DFT-PBEsol gives TaNbO5 in C2/m a cell volume per atom of 13.8 Å³ per atom.